Cu$_3$AlIn$_2$O$_6$ (C2/m) by PBEsol → volume 12 Å³/atom
α-LiAlO2 (R-3m), at 1.5 GPa by HSE06@PBE → calculated electronic band gap 8.4 eV
TiCu$_2$Al (P4mm) by r2SCAN (remark: without LO-TO splitting) → ω$_{max}$(Γ) 315 cm⁻¹
hexagonal molybdenum monophosphide, ε$_{biax}$ = +4.5% in the (10-10) plane, all other strains zero by vdW-DF → DOS near E$_F$ (about ±0.2 eV) 0.493 states/eV per atom, average band velocity magnitude at E$_F$ 5.080 10⁵ m/s, free-carrier plasma energy averaged over all directions 4.721 eV, product of resistivity and electron mean free path, averaged over directions 12.39 10⁻¹⁶ Ω m², energy relative to the unstrained structure 85.65 meV atom⁻¹, average of the two in-plane principal stresses (tension taken as positive) 17.90 GPa